DFT results

Formula; Symmetry; Theory; Result
Ca2ScSbO6; P21/m; r²SCAN; "electron DOS effective mass 0.56 m₀; effective conduction band density of states (300 K) 1e+19 cm⁻³; splitting between the lowest and second-lowest conduction bands 1.62 eV; hole effective mass mp* 1.5 m₀; hole density-of-states effective mass 3.9 m₀; valence-band effective DOS at room temperature 2e+20 cm⁻³"
ScCo2P2; P4/nmm; r²SCAN; "scandium 3d occupation number per atom 2.0; scandium 3d band centre (filled states only, Fermi level at zero) -2.62 eV; cobalt 3d occupation number per atom 8.0; cobalt 3d band centre (filled states only, Fermi level at zero) -2.29 eV; phosphorus 3p occupation number per atom 3.7; phosphorus 3p band centre (filled states only, Fermi level at zero) -5.13 eV"
double perovskite Sr2YSbO6; -; r2SCAN with spin–orbit coupling; "magnitude of the valence-band spin splitting 0.00 meV; k-linear spin-splitting coefficient of the valence band 0.00 eV Å; conduction-band spin splitting 0.00 meV; conduction-band spin-splitting coefficient α 0.00 eV Å"
Ca2CrH6; Fm-3m; HSE06; calculated smallest direct gap 0.65 eV